Calculated properties

bare (111)-oriented aluminum surface, ordered monolayer of the alcohol C12H26O (R-OH → RO* + ½ H2, R = dodecyl), packing density 4.15 molecules/nm², 2 per supercell
functional: optB88-vdW on rev-vdW-DF2 geometries
remark: not checked against measurements; noisy by about 0.05 eV
bare-surface work function Φ_0: 4.21 eV

bare (111)-oriented iridium surface, ordered monolayer of the alcohol C12H26O (R-OH → RO* + ½ H2, R = dodecyl), packing density 4.49 molecules/nm², 2 per supercell
functional: BEEF-vdW on rev-vdW-DF2 geometries
remark: not checked against measurements
bare-surface work function Φ_0: 5.72 eV